Calculated properties

## Σ3 (11-1)//(-1-15) asymmetric [1-10] tilt boundary of a rock-salt MgO bicrystal
DFT (r2SCAN) results
shortest Mg-Mg distance: 2.73 angstrom
shortest Mg–O separation: 1.89 angstrom
shortest O-O distance: 2.77 angstrom